{"formula": "Te2Se", "sg": "P63mc", "xc": "HISS", "computed Eg [eV]": 0.91}
{"formula": "In5Ga", "sg": "C2/m", "xc": "HSE06 hybrid DFT", "computed Eg [eV]": 0.00}